Calculated properties

## moissanite-6H (SiC)
DFT-PBE results
lattice constant a: 3.094 Å
lattice constant c: 15.18 Å
density: 3.175 g/cm³
mean distance to the nearest neighbour: 1.894 Å
shortest distance from C to its first shell of neighbours: 1.893 Å
longest distance from C to its first shell of neighbours: 1.903 Å
expt.: a = 3.081, c = 15.117 Å (6H, 297 K, Debye-Scherrer), density = 3.2 g/cm³ (α (6H))

## Ba2ZrTiO6 (space group P4/mmm), -1% (110) biaxial strain
DFT-r2SCAN results
lattice constant a: 5.774 Å
lattice constant c: 4.085 Å
density: 6.215 g/cm³
mean distance to the nearest neighbour: 2.175 Å
shortest distance from Ti to its first shell of neighbours: 1.958 Å
longest distance from Ti to its first shell of neighbours: 2.043 Å